DFT results

PET-OMAD-S (machine-learned potential) predicts that Mg2H4MoWO10 (P1) has a cell volume per atom of 11.8 Å³/atom.
PBEsol gives monoclinic PtPd2NiSiGe3 (Pm, monoclinic) a cell volume per atom of 14.9 Å³/atom.